Cu in an interstitial site at the (112̄2) twin boundary of WC-structured TaN, 1 solute atom per 0.84 nm² by r²SCAN (remark: not checked against measurements) => segregation energy at the most stable site, relative to an interstitial site in bulk TaN (negative = favourable) -7.62 eV